Calculated properties

crystal, symmetry, system, functional, remark, result
Ti2W2C3, R-3m, -, PBEsol, -, density of states within about 0.2 eV of the Fermi level 0.472 states/eV per atom
orthorhombic Hf2Ir3Ni3 intermetallic, Pmmm, -, MACE-MPA-0 (machine-learned potential), without LO-TO splitting, highest zone-center phonon frequency 208 cm⁻¹
rhombohedral Sc2TeS, R3m, -1% (10-10) biaxial strain, r²SCAN, -, lattice constant a 3.825 Å; lattice constant c 20.00 Å; density 4.949 g/cm³; mean distance to the nearest neighbour 2.664 Å; shortest distance from Te to its first shell of neighbours 2.933 Å; longest distance from Te to its first shell of neighbours 2.974 Å
monoclinic Mn6ZnSn intermetallic, Pm, at 2 GPa, r²SCAN, -, net magnetic moment 0.0 μB per atom